optB88-vdW//r2SCAN+rVV10 predicts that the reaction [C4H9S]* + HfCl4 → Cl* + [C4H9S]HfCl3 at a full inhibitor layer of butanethiol (bound by BuSH + NH2* → C4H9S* + NH3; 3.8 per nm²) on aminated monoclinic HfO2(001), with 3.8 bridging NH2 and 3.8 bridging OH per nm² (1.06 nm² cell) (remark: not checked against measurements; the slab has a lower form) has a reaction energy between isolated reactants and isolated products of 0.93 eV.